{"compound": "HfO2 in the tetragonal P42/nmc structure with Sc replacing 6.25% of the cations, charge-balanced by vacancies on 1.56% of the O sites", "system": "Hf30Sc2O63 SQS supercell, one configuration, matched to the polar phase's (111) plane at +3% biaxial strain, own lowest-energy orientation", "method": "r2SCAN+rVV10", "remark": "the tetragonal cell is distorted, and is tetragonal only on average", "average effective coordination number of Sc": 5.7}